crystal & symmetry & case & functional & remark & calculated E$_{gap}$ [eV] & measured \\
\hline
B19 NbPt & - & - & SG4 & - & 0.00 & NbPt (phase not stated): band gap = 0 eV (a metal, no gap) \\
SnGeSi3 & R3m & - & HISS & - & 0.57 & - \\
PbB$_{2}$SiO$_{6}$ & R-3, no. 148 & at the lattice parameters of PbB$_{2}$GeO$_{6}$ & HSE & - & 5.59 & - \\
TiCo$_{7}$ & Fm-3m, no. 225 & - & r²SCAN & doubtful & 0.00 & - \\
Mo$_{4}$N$_{3}$ & R-3m, no. 166 & - & rev-vdW-DF2 & - & 0.00 & - \\
Ca2Pd2CoNiP4 & C222 & - & HSE & - & 0.00 & - \\
Co$_{2}$HfSi$_{2}$ & I4/mmm, no. 139 & ε$_{biax}$ = -0.75% in the (100) plane & PBEsol+DMFT & - & 0.00 & - \\
nickel diselenide (NiSe$_{2}$) & P-3m1, no. 164 & +2.4% biaxial strain in (0001), no Poisson relaxation & PBEsol+DMFT & - & 0.00 & - \\
MgCdHgSnO4 & Cm & - & mBEEF & - & 0.00 & - \\
Cd$_{2}$Be$_{2}$S$_{3}$Se & Amm2, no. 38 & - & DD-PBE0 & - & 2.76 & - \\
NaTlO & R-3m, no. 166 & - & HSE06+D3 & - & 2.08 & - \\
HfAgNiAl & P63mc & on the lattice of HfPdNiAl & HSE & - & 0.00 & - \\
Pb$_{4}$SSe$_{2}$Te & P-4m2, no. 115 & - & HSE & - & 0.99 & - \\
Fr$_{2}$GeCl$_{4}$ & I4/mmm, no. 139 & - & HSE & - & 2.28 & - \\
RbNa4AuP2 & R-3m & - & HSE03 & - & 0.99 & - \\
SiC & I212121 & +0.5% biaxial strain in the (001) plane & HSE & - & 0.17 & unstrained SiC (phase not stated): band gap = 3.05 eV (one of several polytypes) \\
copper(I) iodide (CuI) & C2/m, no. 12 & - & GW (G0W0@HSE06) & - & 3.29 & CuI (F-43m): band gap = 3.1 eV (approximate value) \\
Rh$_{3}$AuAl$_{4}$ & P4/mmm, no. 123 & - & HSE & - & 0.00 & - \\
In$_{4}$Al$_{3}$P$_{6}$Sb & Cm, no. 8 & applied [001]–[010] shear of +3% & GW (G0W0@PBEsol) & - & 1.65 & - \\
TiRh$_{3}$ & P6$_{3}$/mmc, no. 194 & - & PBEsol+DMFT & - & 0.00 & TiRh3 (Pm-3m): band gap = 0 eV (a metal, no gap) \\
ordered Ba$_{0.5}$Ca$_{0.5}$Se & P6$_{3}$/mmc, no. 194 & at the lattice parameters of BaCaS$_{2}$ & DD-RSH-CAM & - & 2.79 & - \\
CaLaAgSeTe$_{2}$ & Cmcm, no. 63 & - & HSE & - & 1.51 & - \\
AlB2N3 & I-4m2 & - & GW (G0W0@HSE06) & - & 5.08 & - \\
BaMg$_{2}$Se$_{2}$S & Imm2, no. 44 & - & DD-RSH-CAM & - & 3.11 & - \\